Computed values

Calculations on the reaction O-H* + MoCp2H2 → O-MoH(C5H5)2* + H2 (MoCp2H2 = bis(cyclopentadienyl)dihydridomolybdenum) on amorphous SiO₂ with 4.1 OH/nm² (cell footprint 1.45 nm²) with r2SCAN+rVV10 (remark: one patch of a glass that a learned potential made; the reference surface relaxed to a lower form; the slab has a lower form; the surface rearranged as it relaxed) yield a H-H separation at the saddle point (bond formed in the reaction) of 0.76 Å, a dTS(Mo–O) of the bond formed in the reaction of 2.92 Å, a dTS(O–H) of the bond cleaved in the reaction of 2.14 Å, a dTS(Mo–H) of the bond cleaved in the reaction of 2.48 Å, a lower bound on the imaginary frequency of the transition state of 393 cm-1 and a zero-point energy correction to the transition-state energy relative to the separated reactants of -0.06 eV.